Simulation summary

* trigonal Pt3S4Se2 [No. 156]: rev-vdW-DF2 (remark: without LO-TO splitting) top zone-centre optical mode 333 cm-1
* monoclinic Al4S4TeSe [No. 8], biaxial ε∥ = -3%, (100) plane: r2SCAN+D3(BJ) (remark: without LO-TO splitting) top zone-centre optical mode 526 cm-1
* tetragonal LaNi2P2 [No. 139], lattice fixed to that of ZrNi2P2: hybrid DFT (HSE06) (remark: without LO-TO splitting) top zone-centre optical mode 425 cm-1
* ScIn3Ga2N6 [P3m1]: DFT-PBEsol (remark: without LO-TO splitting) top zone-centre optical mode 677 cm-1